DFT results

## InAl3Se4 (P63mc), on the lattice of InAl3Te4
r2SCAN+D3(BJ) results
median optical excitation energy: 5.062 eV

## cubic lead zirconium oxide (Pm-3m)
DFT (r2SCAN) results
median optical excitation energy: 6.360 eV